PW91 gives Hf2Mo2C3 (space group R3m) (+3% biaxial strain in the (11-20) plane) a near-Fermi-level density of states (DOS, window half-width ≈ 0.2 eV) of 0.618 states/eV per atom.
optB88-vdW predicts that ZrPd5 (space group F-43m, cubic) has a near-Fermi-level density of states (DOS, window half-width ≈ 0.2 eV) of 0.728 states/eV per atom.
GGA-PBEsol predicts that Co3Cu4 (space group R-3m) (+1% biaxial strain in the (0001) plane) has a near-Fermi-level density of states (DOS, window half-width ≈ 0.2 eV) of 0.948 states/eV per atom, a spin polarization near the Fermi level of -63.95 %, a maximum spin magnetic moment on a single atom of 1.601 μB, an E(ε) − E(0) of 2.440 meV atom⁻¹ and a direction-averaged in-plane stress σip (positive for tension) of 3.969 GPa.
PBE+D3(BJ) gives GaAlNAs (space group Pmm2, orthorhombic) (remark: doubtful) a near-Fermi-level density of states (DOS, window half-width ≈ 0.2 eV) of 0.164 states/eV per atom.
GGA-PBE gives TiW (space group Pm-3m, cubic) (+1% biaxial strain in the (001) plane) a near-Fermi-level density of states (DOS, window half-width ≈ 0.2 eV) of 1.694 states/eV per atom, a Fermi velocity averaged over the Fermi surface of 4.366 10⁵ m/s, an E(ε) − E(0) of 2.059 meV atom⁻¹ and a direction-averaged in-plane stress σip (positive for tension) of 1.712 GPa.
DFT-LDA gives TaTiS2Se2 (space group C2/m, monoclinic) (-0.75% biaxial strain in the (100) plane) a near-Fermi-level density of states (DOS, window half-width ≈ 0.2 eV) of 0.421 states/eV per atom.
DFT-LDA predicts that Ni2In3 (space group P-3m1, trigonal) (+1.5% biaxial strain in the (11-20) plane) has a near-Fermi-level density of states (DOS, window half-width ≈ 0.2 eV) of 0.321 states/eV per atom and a direction-averaged in-plane stress σip (positive for tension) of 2.885 GPa.
GGA-PBE predicts that BaSrSi4 (space group I-4m2, tetragonal) (+1.5% biaxial strain in the (001) plane) has a near-Fermi-level density of states (DOS, window half-width ≈ 0.2 eV) of 0.309 states/eV per atom.
GGA-PBEsol predicts that Ta3C2 (space group P6_3/mmc, hexagonal) has a near-Fermi-level density of states (DOS, window half-width ≈ 0.2 eV) of 0.598 states/eV per atom.
GGA-PBEsol gives Ag2LiScI6 (space group Fm-3m, cubic) (at 6 GPa) (remark: doubtful) a near-Fermi-level density of states (DOS, window half-width ≈ 0.2 eV) of 0.221 states/eV per atom.
DFT-LDA predicts that PbSi4C3Ge2 (space group R3m, rhombohedral) (at 4 GPa) has a near-Fermi-level density of states (DOS, window half-width ≈ 0.2 eV) of 0.164 states/eV per atom.
GGA-PBEsol gives Co3SeSn2Te (space group R3m, rhombohedral) (-3% biaxial strain in the (10-10) plane) a near-Fermi-level density of states (DOS, window half-width ≈ 0.2 eV) of 0.626 states/eV per atom, a spin polarization near the Fermi level of 11.76 %, a maximum spin magnetic moment on a single atom of 0.241 μB, an E(ε) − E(0) of 20.11 meV atom⁻¹ and a direction-averaged in-plane stress σip (positive for tension) of -6.732 GPa.
r²SCAN predicts that K2VCS (space group P-6m2, hexagonal) has a near-Fermi-level density of states (DOS, window half-width ≈ 0.2 eV) of 0.619 states/eV per atom, a spin polarization near the Fermi level of 55.83 % and a maximum spin magnetic moment on a single atom of 1.570 μB.
SCAN gives rock salt SnSb (space group Fm-3m, cubic) (-0.5% uniaxial strain along [001]) a near-Fermi-level density of states (DOS, window half-width ≈ 0.2 eV) of 0.434 states/eV per atom, a Fermi velocity averaged over the Fermi surface of 14.18 10⁵ m/s, an E(ε) − E(0) of 0.340 meV atom⁻¹ and a stress along the uniaxial loading direction (positive for tension) of -0.732 GPa.
vdW-DF predicts that MgRuP2 (space group R3m, rhombohedral) (remark: doubtful: the average over energy may be far from the value at the Fermi level itself, and can even change the other way) has a near-Fermi-level density of states (DOS, window half-width ≈ 0.2 eV) of 0.916 states/eV per atom.
DFT-LDA gives CuPt (space group P4/mmm, tetragonal) (at 6 GPa) (remark: doubtful) a near-Fermi-level density of states (DOS, window half-width ≈ 0.2 eV) of 0.910 states/eV per atom.